First-principles data

* cubic PbY₁₆Zn₇S₃₂ (P4̄3m, #215): r²SCANh magnetization M 0.0 μB per atom
* rhombohedral PbBi₂Se₄ (R3̄m, #166), Se monovacancy (VSe): a hydrogen-like model (on r²SCAN+rVV10's band mass) (remark: a hydrogen-like estimate) DD-RSH-CAM energy separation between the deepest anion vacancy level and the nearer band edge 0.00 eV, DD-RSH-CAM donor ionization energy 0.00 eV
* orthorhombic Be₃₁NiO₃₂ (Fmm2, #42): DFT (r2SCAN) (remark: the magnetic order is undecided) largest atom-resolved magnetic moment 1.55 Bohr magnetons, saturation magnetic polarisation Js 0.05 T, lowest energy among non-FM spin configurations, referenced to FM 0.0 meV per magnetic atom
* hexagonal Mg₂Sn₃O₈ (P6₃mc, #186): HSE06 with spin-orbit coupling where it matters, at 300 K conduction-band DOS effective mass from HSE06 0.31 mₑ